{"formula": "β-silicon nitride", "sg": "P6_3/m, No. 176", "case": "carbon incorporated on the nitrogen sublattice (C_N), charge 0, spin 1/2, on the N site with 3 Si at a mean 1.73 Å, about C3h symmetry, nucleus: N with 3 Si at 1.74 Å, 2.84 Å from the atom with the most spin, mean of 2 alike", "xc": "hybrid DFT (HSE06)", "principal ¹⁴N hyperfine value (smallest in size) [MHz]": 3.77, "principal ¹⁴N hyperfine value (middle in size) [MHz]": 3.77, "principal ¹⁴N hyperfine value (largest in size) [MHz]": 14.3, "core-polarization part of the isotropic ¹⁴N hyperfine coupling [MHz]": -3.31}